First-principles data

MoO2Cl2 on clean anatase TiO2(101), not dissociated, surface concentration 0.86E14 cm-2 by RPA+rSE@PBEsol//r2SCAN+rVV10 (remark: not checked against measurements; partly dissociated, with a bond stretched by over 18%) -> adsorbate binding energy E_b (more negative = stronger binding) -2.16 eV
CHF3/a-SiO2 with 4.1 surface Si-CH3 groups per nm², not dissociated, surface concentration 0.69E14 cm-2 by ωB97M-V//r2SCAN+rVV10 (remark: not checked against measurements; one small patch, and a learned potential made the glass) -> adsorbate binding energy E_b (more negative = stronger binding) -0.42 eV
NH precursor or reactant on an unpassivated α-Al2O3(0001) surface, not dissociated, surface concentration 0.73E14 cm-2 by rev-vdW-DF2//r2SCAN+rVV10 (remark: not checked against measurements) -> adsorbate binding energy E_b (more negative = stronger binding) -1.91 eV
Sn(NMe2)4 adsorbed on W(110), with half a layer of O in threefold hollows (2×1), not dissociated, surface concentration 0.88E14 cm-2 by r2SCAN+rVV10 (remark: not checked against measurements; at best metastable, as a reacted form is lower in r2SCAN+rVV10) -> adsorbate binding energy E_b (more negative = stronger binding) -2.64 eV
WOCl4 adsorbed on bare Si(100), with buckled dimers (p(2×2)), coverage 0.85 per nm², intact by RPBE-D3//r2SCAN+rVV10 (remark: the same calculation in r2SCAN+rVV10 missed its lab check; its spin isn't that in which it was relaxed; not fully relaxed; at best metastable, as a reacted form is lower in r2SCAN+rVV10) -> adsorbate binding energy E_b (more negative = stronger binding) -1.72 eV
ZnEt2 adsorbed on bare NiSi(010), in the setting Pnma, whose b is the shortest axis, not dissociated, surface concentration 0.44E14 cm-2 by r2SCAN+rVV10 (remark: not checked against measurements; the thin slab distorts; the surface is metastable, as it has a lower form; at best metastable, as a reacted form is lower in r2SCAN+rVV10) -> adsorbate binding energy E_b (more negative = stronger binding) -1.47 eV
NH3 adsorbed on the Ir(111)(2×2)-O surface with O in fcc hollows at 1/4 ML, not dissociated, surface concentration 0.98E14 cm-2 by r2SCAN+rVV10 (remark: not checked against measurements) -> adsorbate binding energy E_b (more negative = stronger binding) -1.74 eV
Hf(NMe2)4 adsorbed on hydroxylated β-Ga2O3(010), with 5.8 terminal OH and 5.8 bridging OH per nm², not dissociated, surface concentration 0.73E14 cm-2 by ωB97M-V//r2SCAN+rVV10 (remark: not checked against measurements; at best metastable, as a reacted form is lower in r2SCAN+rVV10) -> adsorbate binding energy E_b (more negative = stronger binding) -1.87 eV
AlH2Cl adsorbed on the Cu(111) surface by rev-vdW-DF2 (remark: this method missed its lab check) -> adsorption energy ΔE_ads (exothermic negative) -1.62 eV, energy of formation from Al(s), HCl(g) and H2(g) -1.80 eV
Al(N(CH3)2)2(Me-amd) adsorbed on Al-terminated RuAl(100), Me-amd: N,N'-dimethylacetamidinate by RPBE//rev-vdW-DF2 (remark: the same calculation in rev-vdW-DF2 missed its lab check) -> adsorption energy ΔE_ads (exothermic negative) -0.66 eV, formation energy taking Al(s), CH4(g), NH3(g) and H2(g) as the reference states 8.07 eV
N2O adsorbed on Cl-terminated Ge(100)-(2×1) with one Cl per dimer atom, not dissociated, surface concentration 0.78E14 cm-2 by r2SCAN+rVV10 (remark: not checked against measurements) -> adsorbate binding energy E_b (more negative = stronger binding) -0.29 eV
C6H6 adsorbed on the Ru(10-15) surface by RPBE//rev-vdW-DF2 (remark: the same calculation in rev-vdW-DF2 missed its lab check) -> adsorption energy ΔE_ads (exothermic negative) -0.93 eV, ΔE_form (ref. CH4(g) and H2(g)) 6.07 eV
SiMe3(OMe) adsorbed on amorphous Si3N4 with 4.3 NH2 and 4.3 NH per nm², coverage 0.86 per nm², intact by HSE06-D3//r2SCAN+rVV10 (remark: not checked against measurements; one small patch, and a learned potential made the glass; the surface is metastable, as it has a lower form) -> adsorbate binding energy E_b (more negative = stronger binding) -0.76 eV
CH3CHCH2 adsorbed on the Si-terminated Mo3Si(110) surface by optB88-vdW//rev-vdW-DF2 (remark: the same calculation in rev-vdW-DF2 missed its lab check) -> adsorption energy ΔE_ads (exothermic negative) -0.73 eV, ΔE_form (ref. CH4(g) and H2(g)) 2.07 eV
adsorption system of CO on hydroxylated HfO2(-111) (monoclinic phase), 2.3 terminal and 2.3 bridging OH nm^-2, not dissociated, surface concentration 0.76E14 cm-2 by RPA+rSE@PBEsol//r2SCAN+rVV10 (remark: not checked against measurements) -> adsorbate binding energy E_b (more negative = stronger binding) -0.61 eV
C2H6 adsorbed on the Si/Ti-terminated Ti5Si3(0001) surface by RPBE//rev-vdW-DF2 (remark: the same calculation in rev-vdW-DF2 missed its lab check; the program warned about an electronic state) -> adsorption energy ΔE_ads (exothermic negative) 0.12 eV, ΔE_form (ref. CH4(g) and H2(g)) 0.95 eV